First-principles data

[r²SCAN] ordered Hf0.5Zr0.5O2 in P-1, Se replacing O, at the 2i position of the ordered alloy, a site surrounded by 1 Hf, 2 Zr and 1 O atoms at 2.20 Å on average (remark: this charge state isn't settled): distance between Se and its nearest neighbor Hf in the -2 charge state = 2.44 Å, off-center distance of the Se dopant, charge state -2 = 1.24 Å